We ran r2SCAN+rVV10 with HSE06 band edges on the AlN(11-20)/ZnGa2S4(100) heterointerface and found that its VBO (AlN − ZnGa2S4) is 1.36 eV and its CBO (AlN − ZnGa2S4) is 3.43 eV.
When the MgCl2(0001)/Sc2O2S(0001) heterointerface, coincidence cell 2 is calculated with r2SCAN+rVV10 with HSE06 band edges, the VBO (MgCl2 − Sc2O2S) is -2.94 eV and the CBO (MgCl2 − Sc2O2S) is 0.815 eV.
We ran r2SCAN+rVV10 with HSE06 band edges on I41/a ZrGeO4(112) on Fm-3m HfO2(111) and found that its VBO (ZrGeO4 − HfO2) is -0.568 eV and its CBO (ZrGeO4 − HfO2) is -0.178 eV.
When I41/a SrWO4(001) on Fd-3m Ge(100) is calculated with r2SCAN+rVV10 with HSE06 band edges, the VBO (SrWO4 − Ge) is -5.32 eV and the CBO (SrWO4 − Ge) is -0.0379 eV.
When the MnF2(100)/Fe2O3(10-11) heterointerface is calculated with r2SCAN+rVV10 with HSE06 band edges, the VBO (MnF2 − Fe2O3) is 0.0150 eV and the CBO (MnF2 − Fe2O3) is 1.39 eV.
When the MnO2(100)/tetragonal HfO2(100) heterointerface is calculated with r2SCAN+rVV10 with HSE06 band edges, the VBO (MnO2 − HfO2) is 0.524 eV and the CBO (MnO2 − HfO2) is -4.01 eV.
We ran r2SCAN+rVV10 with HSE06 band edges on Fm-3m CaS(100) on I-42d ZnSnAs2(100) and found that its VBO (CaS − ZnSnAs2) is -2.23 eV and its CBO (CaS − ZnSnAs2) is 0.527 eV.
When the MgCl2(0001)/SrF2(111) heterointerface, coincidence cell 2 is calculated with r2SCAN+rVV10 with HSE06 band edges, the VBO (MgCl2 − SrF2) is 0.262 eV and the CBO (MgCl2 − SrF2) is -1.81 eV.
When the hexagonal CdS(11-20)/monoclinic HfO2(111) heterointerface, coincidence cell 2 is calculated with r2SCAN+rVV10 with HSE06 band edges, the VBO (CdS − HfO2) is 1.41 eV and the CBO (CdS − HfO2) is -2.06 eV.
When the InP(110)/CdSnP2(110) heterointerface is calculated with r2SCAN+rVV10 with HSE06 band edges, the VBO (InP − CdSnP2) is -0.0377 eV and the CBO (InP − CdSnP2) is 0.145 eV.
We ran r2SCAN+rVV10 with HSE06 band edges on the SnF4(001)/CuInSe2(110) heterointerface and found that its VBO (SnF4 − CuInSe2) is -5.21 eV and its CBO (SnF4 − CuInSe2) is -0.405 eV.
We ran r2SCAN+rVV10 with HSE06 band edges on the NaCl(100)/Sr2Sn(001) heterointerface and found that its VBO (NaCl − Sr2Sn) is -5.60 eV and its CBO (NaCl − Sr2Sn) is 0.563 eV.
We ran r2SCAN+rVV10 with HSE06 band edges on the NaCl(110)/KMgH3(110) heterointerface, coincidence cell 3 and found that its VBO (NaCl − KMgH3) is -2.75 eV and its CBO (NaCl − KMgH3) is 0.315 eV.
When the CaZrO3(010)/orthorhombic BaTiO3(100) heterointerface is calculated with r2SCAN+rVV10 with HSE06 band edges, the VBO (CaZrO3 − BaTiO3) is -0.432 eV and the CBO (CaZrO3 − BaTiO3) is 1.69 eV.
When the ZnPdF6(01-12)/hexagonal MoS2(0001) heterointerface is calculated with r2SCAN+rVV10 with HSE06 band edges, the VBO (ZnPdF6 − MoS2) is -3.14 eV and the CBO (ZnPdF6 − MoS2) is -0.681 eV.
We ran r2SCAN+rVV10 with HSE06 band edges on the BaZnF4(010)/tetragonal PbTiO3(100) heterointerface and found that its VBO (BaZnF4 − PbTiO3) is -3.12 eV and its CBO (BaZnF4 − PbTiO3) is 1.19 eV.
We ran r2SCAN+rVV10 with HSE06 band edges on the ZnTe(110)/BaSnO3(100) heterointerface and found that its VBO (ZnTe − BaSnO3) is 2.53 eV and its CBO (ZnTe − BaSnO3) is 1.98 eV.
We ran r2SCAN+rVV10 with HSE06 band edges on Fm-3m LiBr(100) on Fddd Sc2S3(001), fit 2 and found that its VBO (LiBr − Sc2S3) is -1.15 eV and its CBO (LiBr − Sc2S3) is 3.05 eV.
We ran r2SCAN+rVV10 with HSE06 band edges on the Lu2WO6(001)/BaSnO3(110) heterointerface and found that its VBO (Lu2WO6 − BaSnO3) is -0.425 eV and its CBO (Lu2WO6 − BaSnO3) is 1.73 eV.
When the hexagonal BN(0001)/ZnTe(110) heterointerface is calculated with r2SCAN+rVV10 with HSE06 band edges, the VBO (BN − ZnTe) is -1.21 eV and the CBO (BN − ZnTe) is 2.27 eV.
We ran r2SCAN+rVV10 with HSE06 band edges on the CaF2(111)/LaNbO4(22-1) heterointerface and found that its VBO (CaF2 − LaNbO4) is -2.44 eV and its CBO (CaF2 − LaNbO4) is 1.79 eV.
When the RuSi(100)/Sr4As2O(001) heterointerface is calculated with r2SCAN+rVV10 with HSE06 band edges, the VBO (RuSi − Sr4As2O) is 0.457 eV and the CBO (RuSi − Sr4As2O) is -0.595 eV.
We ran r2SCAN+rVV10 with HSE06 band edges on Fm-3m NaBr(110) on Pnnm InS(010), fit 2 and found that its VBO (NaBr − InS) is -1.70 eV and its CBO (NaBr − InS) is 1.75 eV.
We ran r2SCAN+rVV10 with HSE06 band edges on the HfS2(0001)/rhombohedral Ga2O3(0001) heterointerface and found that its VBO (HfS2 − Ga2O3) is 0.324 eV and its CBO (HfS2 − Ga2O3) is -2.46 eV.